Calculated properties

| crystal | system | method | remark | result |
|---|---|---|---|---|
| clean Si(001) 2×1 | reaction AsH3(g) → AsH2* + H* (dissociative adsorption; AsH2 goes to the Si atom and H to the Ge atom) at the two atoms of one dimer (bare Si and bare Ge), 2.36 nm² cell | rev-vdW-DF2//r2SCAN+rVV10 | not checked against measurements | binding energy before reaction (negative if bound) -0.91 eV; reaction energy relative to the separated reactants -1.79 eV |
| silanol-terminated SiO₂(101) in the α-cristobalite structure, αOH = 4.9 OH/nm² (single silanols only) | reaction O-Hf(NEtMe)3* + O3 → O-Hf(NEtMe)2(NMeCHMe-OOOH)* (oxidant's insertion; following O-H* + Hf(NEtMe)4 → O-Hf(NEtMe)3* + HNEtMe; the grafted Hf is bonded to one O and one OH of the surface), 1.63 nm² cell | HSE06-D3(BJ)//r2SCAN+rVV10 | not checked against measurements; an electron probably moves on adsorption; its electronic state is in doubt; the surface has already gained unpaired spins | binding energy before reaction (negative if bound) -1.32 eV |
| (0001)-oriented β-Si₃N₄ covered by OH and NH species at respective areal densities of 6.0 and 6.0 per nm² | etch step (*N)2(*NH)Si(OH) + HCl(g) → (*N)2SiCl(OH)···*NH2 (HCl adding across the Si-N back bond (to *NH)), 1.50 nm² cell | rev-vdW-DF2//r2SCAN+rVV10 | not checked against measurements; the surface is metastable, as it has a lower form | binding energy of the reactant to the surface (negative if bound) -0.34 eV; net energy change from non-interacting reactants to product at the preferred site among those tested 1.09 eV |
| chlorine-terminated Ge(110) surface | reaction H(g) + Cl* → HCl(g) (abstraction by a radical) at a surface Ge atom, 1.36 nm² cell | RPBE//r2SCAN+rVV10 | not checked against measurements; includes the strain of a crowded layer | binding energy before reaction (negative if bound) 0.03 eV; energy of the separated products relative to the separated reactants -2.05 eV; energy of the adsorbed products relative to the separated reactants, before desorption -1.98 eV; energy cost of desorbing the gaseous product from the surface -0.08 eV |
| clean (1̄11)-oriented slab of monoclinic HfO₂ | etch step NF3(g) → F (on 1 Hf) + NF2 (on 1 Hf) (NF3 breaking its N-F bond), 1.31 nm² cell | rev-vdW-DF2//r2SCAN+rVV10 | not checked against measurements | initial-state adsorption energy E_ads (negative values indicate binding) -0.33 eV; reaction energy from the separated reactants to the product -0.58 eV |
| Si(100)-(2×1), with one Cl on each dimer atom | etch step (*Si)2(*SiCl)CCl + HCl(g) → (*Si)(*SiCl)CHCl + *SiCl (HCl breaking the C-Si back bond; C in place of the reacting Si atom), 1.18 nm² cell | rev-vdW-DF2//r2SCAN+rVV10 | not checked against measurements | binding energy of the reactant to the surface (negative if bound) -0.16 eV; reaction energy from separated reactants to product -0.16 eV |
| vicinal 4H-SiC(0001) surface with bilayer steps and H termination | reaction Al(CH3)3(g) + H* → Al(CH3)2* + CH4(g) (exchange with a surface group; the two bonds swap partners) at a surface C atom at a step's edge, 2.62 nm² cell | HSE06-D3(BJ)//r2SCAN+rVV10 | not checked against measurements | binding energy before reaction (negative if bound) -0.61 eV; energy of the separated products relative to the separated reactants -0.82 eV; energy of the adsorbed products relative to the separated reactants, before desorption -0.97 eV; energy cost of desorbing the gaseous product from the surface 0.15 eV |
| hydroxylated (0001) surface of α-Al₂O₃ with a bridging OH density of 15.3 nm⁻² | reaction O-H* + TaCl5 → O-TaCl4* + HCl (first ligand exchange), 1.37 nm² cell | rev-vdW-DF2//r2SCAN+rVV10 | not checked against measurements | binding energy before reaction (negative if bound) -1.27 eV; energy of the separated products relative to the separated reactants -0.67 eV; energy of reaction from isolated reactants to isolated products, at the best site identified -1.45 eV; energy of the adsorbed products relative to the separated reactants, before desorption -1.13 eV; energy cost of desorbing the gaseous product from the surface 0.47 eV |
| GaN(101̄0), outermost Ga atoms each bonded to one NH₂, outermost N atoms each bonded to one H | reaction N-H* + GaMe3 → N-GaMe2* + CH4 (first ligand exchange), 0.99 nm² cell | r2SCAN+rVV10 | not checked against measurements | binding energy before reaction (negative if bound) -1.18 eV; energy of the separated products relative to the separated reactants -1.36 eV; energy of reaction from isolated reactants to isolated products, at the best site identified -1.82 eV; energy of the adsorbed products relative to the separated reactants, before desorption -1.56 eV; energy cost of desorbing the gaseous product from the surface 0.20 eV |
| pristine wurtzite ZnO(101̄0) | ligand transfer O* + Hacac → O-H* + acac*, which hands acac to a top Zn atom (originally bonded to 3 O), 1.34 nm² cell | HSE06-D3(BJ)//r2SCAN+rVV10 | not checked against measurements | initial-state adsorption energy E_ads (negative values indicate binding) -1.43 eV; reaction energy from the separated reactants to the product -2.00 eV; reaction energy (from the separated reactants to the product, in the surface's lowest form found) -2.34 eV |